Simulation summary

r2SCAN meta-GGA predicts that tetragonal In4 Mg5 Zn1 [P4/mmm] has an average Bader volume of Mg of 7.9 Å^3, an average Bader volume of Zn of 31.7 Å^3 and an average Bader volume of In of 36.3 Å^3. r2SCAN meta-GGA gives orthorhombic Ag3 Ga1 Sr2 [Pmm2] an average Bader volume of Sr of 20.4 Å^3, an average Bader volume of Ag of 29.8 Å^3 and an average Bader volume of Ga of 27.2 Å^3. r2SCAN meta-GGA gives orthorhombic As1 Te1 V1 [Immm] an average Bader volume of V of 10.9 Å^3, an average Bader volume of As of 21.6 Å^3 and an average Bader volume of Te of 27.5 Å^3. r2SCAN meta-GGA predicts that hexagonal In3 La3 Pd2 Zn1 [P$\bar{6}$2m] has an average Bader volume of La of 23.1 Å^3, an average Bader volume of Pd of 26.2 Å^3, an average Bader volume of Zn of 19.4 Å^3 and an average Bader volume of In of 26.0 Å^3. r2SCAN meta-GGA gives monoclinic Ag2 F6 Sr1 Zn1 [P2$_{1}$/c] an average Bader volume of Ag of 19.3 Å^3, an average Bader volume of Sr of 16.4 Å^3, an average Bader volume of Zn of 8.5 Å^3 and an average Bader volume of F of 13.7 Å^3. r2SCAN meta-GGA gives Pd3Pt7 [C2/m] an average Bader volume of Pd of 13.6 Å^3 and an average Bader volume of Pt of 15.8 Å^3. r2SCAN meta-GGA predicts that monoclinic Be1 Cs1 H3 [C2/m] has an average Bader volume of Cs of 38.2 Å^3, an average Bader volume of Be of 2.2 Å^3 and an average Bader volume of H of 14.8 Å^3. r2SCAN+rVV10 gives monoclinic Cd2 Na3 Np1 Se6 [C2/m] an average Bader volume of Na of 9.4 Å^3, an average Bader volume of Cd of 17.7 Å^3, an average Bader volume of Np of 19.4 Å^3 and an average Bader volume of Se of 34.4 Å^3. r2SCAN meta-GGA gives Ba2PtAuZn [P21/m] an average Bader volume of Ba of 30.9 Å^3, an average Bader volume of Pt of 30.0 Å^3, an average Bader volume of Au of 38.0 Å^3 and an average Bader volume of Zn of 17.9 Å^3. r2SCAN meta-GGA gives Ca3Pd2Au4 [C2/m] an average Bader volume of Ca of 14.2 Å^3, an average Bader volume of Pd of 24.0 Å^3 and an average Bader volume of Au of 27.1 Å^3. r2SCAN meta-GGA predicts that cubic Rh4 Sn4 Sr3 [I$\bar{4}$3m] has an average Bader volume of Sr of 20.4 Å^3, an average Bader volume of Rh of 23.1 Å^3 and an average Bader volume of Sn of 28.3 Å^3. r2SCAN meta-GGA gives VMo2S4 [C2/m] an average Bader volume of V of 10.4 Å^3, an average Bader volume of Mo of 12.8 Å^3 and an average Bader volume of S of 19.9 Å^3.